DFT (PBEsol) gives the band of the C-H stretch of CH bonded to two C and Hf (mixed with the O-H stretch of hydrogen-bonded OH bonded to Si; 11 modes per cell) at the reacting site after the step O-Hf(C5H5)2Cl* + H2O → O-Hf(C5H5)2(OH)* + HCl (earlier: HfCp2Cl2 binds at O-H and loses Cl as HCl) on α-cristobalite SiO2(101) slab bearing 4.9 single silanols (≡Si-OH) per square nanometer of surface (cell area 1.6 nm²) (remark: not checked against measurements; another conformer than in r2SCAN+rVV10; the product may have lower forms; rough, from few k-points) an infrared intensity (per cell, summed over both in-plane directions) of 2100 km/mol.
DFT (PBEsol) predicts that the band of the symmetric N-C stretch of CH3 bonded to N (one mode per cell) at the reacting site after the step N-Hf(NH2)(NMe2)2* + NH3 → N-Hf(NH2)2(NMe2)* + HNMe2 (earlier: Hf(NMe2)4 binds at N-H and loses NMe2 as HNMe2, then NH3 replaces the grafted group's NMe2 with NH2, releasing HNMe2) on β-Si3N4(0001) surface terminated with 6.0 NH2 and 6.0 NH per nm² (cell area 1.5 nm²) (remark: not checked against measurements; another conformer than in r2SCAN+rVV10; the product may have lower forms) has an infrared intensity (per cell, field normal to the surface) of 5.0 km/mol.